perovskite SrTiO3/SrHfO3 (001) superlattice, 3 and 1 cation planes in turn, stress-free / LDA (remark: not checked against measurements) / formation energy relative to 0.75 perovskite SrTiO3 + 0.25 perovskite SrHfO3 46.0 meV per formula unit